Simulation summary

Task: estimate the r²SCAN result for LaCo2C2 [I4/mmm].
Answer: Bader partial charge averaged over La sites 1.51 e, Bader partial charge averaged over Co sites 0.44 e and Bader partial charge averaged over C sites -1.19 e